An O atom (bonded to 4 In at 2.13 to 2.43 Å) in underdense amorphous InGaZnO4 of density 5.53 g/cm³ (non-defective cell, melt-quench realization 3) was studied in r²SCAN (remark: such values missed their lab check; a learned potential made the glass), where its ¹⁷O NMR quadrupolar coupling parameter C_Q equals 3.34 MHz and its quadrupolar asymmetry parameter η_Q equals 0.65.